DFT results

* Ga3AlO6 (Cm), neutral Al-on-Ga antisite (site 1 of 3), 30-atom cell, from the pure elements: optB88-vdW (remark: doubtful: it includes the strain energy of another functional's geometry) formation enthalpy -3.32 eV
* hafnium oxide (P2_12_12), (010) facet, 5.1 Å slab: GGA-PBEsol electron affinity (EA) 1.80 eV; vs experimental value: HfO2 (phase not stated): electron affinity = 2.5 eV
* Al3NiPt (P3m1), manganese substitutional on nickel, 1 out of 6: DFT-LDA DOS within ~0.4 eV of EF 0.327 states/eV per atom, DOS spin polarization near EF -21.18 %, cell spin magnetic moment 2.478 Bohr magnetons, largest on-site spin moment 2.463 Bohr magnetons
* germanium diselenide (I-42d), (110) facet, 10.7 Å slab: HSE06@PBE ionization potential (IP) 6.79 eV
* Ge4SSe3, neutral vacancy on the germanium sublattice (next to 2 S and 3 Se) in a sheet, supercell size: 32 atoms: r²SCAN work function Φ 4.90 eV
* SnBi, (001) film, about 10 Å thick, with Al for the outermost Sn: GGA-PBEsol work function Φ 4.19 eV
* MoSnSe4 (P-6m2), phosphorus substitutional on selenium (next to 3 Mo), 1 out of 16: rev-vdW-DF2 substitution energy 0.91 eV
* wurtzite aluminum nitride, carbon substitutional on nitrogen, 4.17% C-doped: r²SCAN cell spin magnetic moment 0.998 Bohr magnetons, largest on-site spin moment 0.315 Bohr magnetons
* Mo2WNbS8 (Pmm2): PBE+D3(BJ) DOS within ~0.4 eV of EF 0.227 states/eV per atom
* chalcopyrite copper gallium telluride, (110) facet, 4.2 Å slab: SevenNet-0+D3(BJ) (machine-learned potential) surface energy σ 0.45 J/m^2
* rutile ZnF2 (P42/mnm), (110) surface, 13.3 Å film: GGA-PBEsol surface energy σ 0.46 J/m^2
* VNbSe5 (P2/m): GGA-PBEsol mean separation ⟨d⟩ between vanadium and its 5 closest neighbors 2.358 Å